{"formula": "vanadium dioxide(R)", "xc": "N12", "net magnetic moment [μB per atom]": 0.33}
{"formula": "Si3GeC6", "sg": "No. 8", "xc": "PBEsol", "formation energy [eV per atom]": 0.68}
{"formula": "Mn10PbSi", "sg": "No. 12", "xc": "BEEF-vdW", "net magnetic moment [μB per atom]": 2.80}
{"formula": "CsIBr2", "sg": "R-3m", "xc": "AM05", "bulk modulus [GPa]": 12}
{"formula": "V5Au", "sg": "No. 65", "xc": "r²SCAN", "volume [Å³ per atom]": 13.8}
{"formula": "ZrVSe3Te", "sg": "P3m1", "xc": "r2SCAN+rVV10", "remark": "doubtful: the result may have an error that comes from the set-up or the analysis", "lowest optical phonon at the zone centre (negative if imaginary) [cm⁻¹]": -35.94}
{"formula": "TiMnRhGe", "sg": "No. 216", "case": "+0.8% biaxial strain parallel to (001)", "xc": "r²SCAN", "volume [Å³ per atom]": 13.2}
{"formula": "MnSbO2I", "sg": "P21/m", "case": "on the lattice of CdSbO2I", "xc": "r2SCAN0", "theoretical band gap [eV]": 3.98}
{"formula": "W3V", "sg": "Cmmm", "xc": "PBEsol+SOC", "density of states within about 0.2 eV of the Fermi level [states/eV per atom]": 0.474}
{"formula": "Li2RaPbSe4", "sg": "No. 121", "case": "with the lattice vectors of Li2RaGeSe4", "xc": "r²SCAN", "lowest optical phonon at the zone centre (negative if imaginary) [cm⁻¹]": 51.49}
{"formula": "AgCuZnSiTe3Se", "sg": "No. 1", "xc": "r2SCAN+D4", "energy of mixing from AgCuZnSiSe4 and AgCuZnSiTe4 in the I-4 structure [meV/atom]": 10.61}
{"formula": "Pb2Sn2HgTe5", "sg": "No. 8", "xc": "r2SCANh", "theoretical smallest direct gap [eV]": 0.858}
{"formula": "GaAlP2", "sg": "No. 160", "xc": "HSE12s", "lowest optical phonon at the zone centre (negative if imaginary) [cm⁻¹]": 75.65}
{"formula": "ZrTe2S6", "sg": "No. 12", "case": "-2% biaxial strain parallel to (001)", "xc": "HSE06+D3(BJ)", "theoretical band gap [eV]": 1.15}
{"formula": "LaPdGa2Si", "sg": "No. 107", "xc": "HSE06", "bulk modulus [GPa]": 95}
{"formula": "CV2", "sg": "No. 164", "case": "sheared by +1.8% between the [0001] and [1-100] axes", "xc": "r²SCAN", "density of states within about 0.2 eV of the Fermi level [states/eV per atom]": 0.428, "mean Fermi velocity [10⁵ m/s]": 2.337, "energy relative to the unstrained cell [meV/atom]": 0.831, "shear stress [GPa]": 1.154}